We ran scalar-relativistic r²SCAN on an isolated neutral He–Li atom pair (for the lowest-energy unrestricted determinant found) and found that its excess of α over β electrons at an interatomic distance of 2 Å is 1, its excess of α over β electrons at an interatomic distance of 2.2 Å is 1, its excess of α over β electrons at an interatomic distance of 2.4 Å is 1, its excess of α over β electrons at an interatomic distance of 2.6 Å is 1, its excess of α over β electrons at an interatomic distance of 2.8 Å is 1 and its excess of α over β electrons at an interatomic distance of 3 Å is 1.
When an isolated neutral C–Ti atom pair (for the lowest-energy unrestricted determinant found) is calculated with scalar-relativistic CCSD(T) (remark: unlike r2SCAN's), the excess of α over β electrons at an interatomic distance of 0.125 Å is 2, the excess of α over β electrons at an interatomic distance of 0.15 Å is 2, the excess of α over β electrons at an interatomic distance of 0.2 Å is 2, the excess of α over β electrons at an interatomic distance of 0.25 Å is 2, the excess of α over β electrons at an interatomic distance of 0.3 Å is 2 and the excess of α over β electrons at an interatomic distance of 0.35 Å is 2.
We ran scalar-relativistic MP2 on an isolated neutral Ga–Xe atom pair (for the lowest-energy unrestricted determinant found) (remark: unlike r2SCAN's) and found that its excess of α over β electrons at an interatomic distance of 0.7 Å is 1.
When an isolated pair of neutral Y and Tl atoms (lowest electronic state found, spin-unrestricted) is calculated with scalar-relativistic r²SCAN, the excess of α over β electrons at an interatomic distance of 1.4 Å is 2, the excess of α over β electrons at an interatomic distance of 1.5 Å is 2, the excess of α over β electrons at an interatomic distance of 1.6 Å is 2, the excess of α over β electrons at an interatomic distance of 1.8 Å is 2 and the excess of α over β electrons at an interatomic distance of 2 Å is 2.
We ran scalar-relativistic ωB97M-V on an isolated neutral Hg–Pb atom pair (for the lowest-energy unrestricted determinant found) (remark: unlike r2SCAN's) and found that its excess of α over β electrons at an interatomic distance of 0.6 Å is 4.
When an isolated neutral Ti–Ge atom pair (for the lowest-energy unrestricted determinant found) is calculated with scalar-relativistic MP2 (remark: less sure, as one determinant describes the pair poorly; unlike r2SCAN's), the excess of α over β electrons at an interatomic distance of 1.3 Å is 0.00.
We ran scalar-relativistic r²SCAN on a neutral gas-phase Rb atom (unrestricted Kohn–Sham, lowest solution located) and found that its net number of unpaired spins is 1 and its highest occupied orbital energy is -2.49 eV.
We ran scalar-relativistic Hartree-Fock on an isolated neutral Zn–Tl atom pair (for the lowest-energy unrestricted determinant found) (remark: unlike r2SCAN's) and found that its excess of α over β electrons at an interatomic distance of 1 Å is 3, its excess of α over β electrons at an interatomic distance of 1.5 Å is 3 and its excess of α over β electrons at an interatomic distance of 1.6 Å is 3.
We ran scalar-relativistic ωB97M-V on an isolated neutral Nb–Au atom pair (for the lowest-energy unrestricted determinant found) (remark: unlike r2SCAN's) and found that its excess of α over β electrons at an interatomic distance of 0.8 Å is 2.
When an isolated neutral Ge–Br atom pair (for the lowest-energy unrestricted determinant found) is calculated with scalar-relativistic r²SCAN, the excess of α over β electrons at an interatomic distance of 1.2 Å is 1, the excess of α over β electrons at an interatomic distance of 1.3 Å is 1, the excess of α over β electrons at an interatomic distance of 1.4 Å is 1, the excess of α over β electrons at an interatomic distance of 1.5 Å is 1, the excess of α over β electrons at an interatomic distance of 1.6 Å is 1 and the excess of α over β electrons at an interatomic distance of 1.8 Å is 1.
When an isolated pair of neutral Be and C atoms (lowest electronic state found, spin-unrestricted) is calculated with scalar-relativistic r²SCAN, the excess of α over β electrons at an interatomic distance of 0.05 Å is 0.00, the excess of α over β electrons at an interatomic distance of 0.07 Å is 0.00, the excess of α over β electrons at an interatomic distance of 0.1 Å is 0.00, the excess of α over β electrons at an interatomic distance of 0.125 Å is 0.00, the excess of α over β electrons at an interatomic distance of 0.15 Å is 0.00 and the excess of α over β electrons at an interatomic distance of 0.2 Å is 0.00.
We ran scalar-relativistic r²SCAN on an isolated neutral Ca–Kr atom pair (for the lowest-energy unrestricted determinant found) and found that its excess of α over β electrons at an interatomic distance of 0.6 Å is 0.00, its excess of α over β electrons at an interatomic distance of 0.7 Å is 0.00, its excess of α over β electrons at an interatomic distance of 0.8 Å is 0.00, its excess of α over β electrons at an interatomic distance of 0.9 Å is 0.00, its excess of α over β electrons at an interatomic distance of 1 Å is 4 and its excess of α over β electrons at an interatomic distance of 1.1 Å is 4.